β-trisilicon tetranitride, B–C complex (B_Si–C_N), charge state +2, C1 symmetry / HSE06 at r2SCAN's lattice / bond length C-N (at the defect) 1.329 Å / mean distance from B to 3 N neighbours (for the defect's B) 1.485 Å
amorphous SiO2 with 4.1 OH per nm², C atom (in C4H12NSi; bonded to N and 3 C) of the adsorbed product of the step O-H* + SiH2(NHtBu)2 → O-SiH2(NHtBu)* + tBuNH2, coverage 0.69 per nm² / r2SCAN+rVV10 (remark: one small patch, and a learned potential made the glass; the surface is metastable, as it has a lower form; the product may have lower forms) / bond length C-N 1.50 Å / shortest bond length C-C 1.52 Å / longest bond length C-C 1.53 Å / height above the adsorbate-free surface's top heavy atom 0.5 Å